First-principles data

When C on Al's site next to a vacancy of Al in α-Al2O3 (R-3c) (charge -1, spin 1/2, about C1 symmetry, nucleus: Al with 6 O at 1.80 to 2.05 Å, 1.94 Å from the atom with the most spin) is calculated with PBEsol on HSE06 geometries (remark: the isotropic part lacks core polarization), the isotropic ²⁷Al hyperfine coupling a is -14.2 MHz and the axial ²⁷Al hyperfine coupling b (A∥ = a + 2b) is 0.52 MHz.